| compound | symmetry | system | method | remark | total energy with respect to the P6̄m2 configuration with 32% unlike-atom pairs [meV/atom] |
|---|---|---|---|---|---|
| Zr₂Hf₂C₂SeS | P3m1, no. 156 | 5% unlike-species pairs, P3m1 ordering | DFT-LDA | doubtful: it includes the strain energy of another functional's geometry | 3.286 |